Computed values

Calculations on orthorhombic ZnAs (carriers: holes, per-atom: 0.05) with DFT-PBEsol yield a superconducting transition temperature at a doping of 0.05 holes per atom of 0.1 K, a Tc (anisotropic, 0.05 holes/atom) of 0.1 K, a λep (hole-doped, 0.05 h⁺/atom) of 0.32 and a ħω_log at a doping level of 0.05 holes per atom of 13.6 meV.

With r2SCAN+rVV10, we obtain for Tl3PbBi (space group I4mm) a volume of 30.2 Å3/atom.

With r2SCAN+rVV10, we obtain for rocksalt YN a magnetic moment per atom of 0.00 μ_B/atom.

With rev-vdW-DF2, we obtain for KSnF3 (space group R3c, rhombohedral) a ΔHf of -2.60 eV atom⁻¹.

With DFT-HSE06, we obtain for TlCdF3 fluoroperovskite (space group Pm-3m, cubic) a volume of 17.6 Å3/atom.

With DFT-r2SCAN, we obtain for CdSb2O6 (space group P-31m, trigonal) (temperature: 300, carriers: electrons, doping: 19) an AMSET-calculated n-type mobility at 300 K along the axis with the second-highest mobility of 100 cm²/(V s), a POP share of the total electron scattering rate at 300 K (pure crystal) of 98 %, a polar optical phonon scattering rate of electrons in the pure crystal at 300 K of 66.2 per ps, an electron drift mobility μ computed using AMSET at a carrier density of 10¹⁹ cm⁻³ and 300 K of 113 cm²/(V s), a σ (AMSET, ne = 10¹⁹ cm⁻³, T = 300 K) of 182 S/cm and a maximum n-type thermoelectric figure of merit at 300 K for an assumed κL of 0.09.

Calculations on KMg2Cd2As3 (space group R-3m, rhombohedral) with DFT-PBEsol yield a computed band gap of 0.14 eV.

With DFT-r2SCAN, we obtain for SnTaS2 (space group P63/mmc, hexagonal) a daylight transmittance at a film thickness of 200 nm of 0.0 %.

Calculations on YFe2Al10 (space group Cmcm, orthorhombic) with DFT-PBEsol yield a magnetic moment per atom of 0.00 μ_B/atom.

Calculations on Lu3In3GeF22 (space group R-3, rhombohedral) with DFT-HSE06 yield a computed band gap of 7.10 eV.

Calculations on half-Heusler MgPtSb (space group F-43m, cubic) with linear response in PBEsol yield an electron-phonon coupling constant λ of 0.39.

Calculations on LiTl2YCl6 (space group Fm-3m) with r2SCAN+rVV10 yield a lowest zone-center optical phonon frequency of -56 1/cm and an ω_max(Γ) with LO–TO splitting of 332 1/cm.

With DFT-r2SCAN, we obtain for Pd4Be3 (space group I4/mmm, tetragonal) a calculated density of 9.22 g cm⁻³, an E_hull (compound itself excluded from the hull) of -3 meV atom⁻¹, a cohesion energy of 4.54 eV atom⁻¹ and a N(EF) of 0.19 per eV per atom.

Calculations on perovskite CsCdF3 with DFT-r2SCAN yield a calculated density of 5.60 g cm⁻³, an E_hull (compound itself excluded from the hull) of -16 meV atom⁻¹ and a cohesion energy of 3.61 eV atom⁻¹. Experimentally, it has a density of 5.639 g/cm³ (perovskite (cubic), 298 K, X-ray).

Calculations on RbSbB6O12 (space group R-3, rhombohedral) with r2SCAN+rVV10 yield a volume of 13.4 Å3/atom.

With time-dependent LDA, we obtain for Li3PS4 (space group I-42m, tetragonal) a main EELS peak energy (TDDFT) of 18.5 eV.

With r2SCAN+rVV10, we obtain for Sb2SiS3F4 (space group R3) a volume of 21.2 Å3/atom.

With G0W0 from r2SCAN (with r2SCAN's spin-orbit coupling added), we obtain for CsBiF6 (space group R-3) a computed direct QP gap (G₀W₀+SOC) of 7.54 eV and a lowest direct bandgap relative to the fundamental bandgap (one-shot GW with spin-orbit interaction) of 0.14 eV.

Calculations on Ba3Ge2C6H3 (space group R3m, rhombohedral) with DFT-PBEsol yield a computed band gap of 0.00 eV.

With r2SCAN+rVV10, we obtain for RbPb2Cl5 (space group I4/mcm) a calculated density of 5.06 g cm⁻³, an E_hull (compound itself excluded from the hull) of 6 meV atom⁻¹ and a cohesion energy of 3.39 eV atom⁻¹. As measured, RbPb2Cl5 (monoclinic, P21/c) has a density of 5.041 g/cm³.

Calculations on InGaS3 (space group P3m1, trigonal) with r2SCAN+rVV10 yield an electron effective mass m* of 0.22 m_0.

With r2SCAN+rVV10, averaged at 300 K, we obtain for AgCrS2 (space group R3m, rhombohedral) a ⟨mh*⟩ of 2.03 m_0.

With r2SCAN+rVV10, we obtain for Al2SnI2 (space group I-4m2, tetragonal) a ΔHf of -0.26 eV atom⁻¹.

With r2SCAN+rVV10, we obtain for TlGeI2Cl (space group Pc, monoclinic) a computed band gap of 1.19 eV.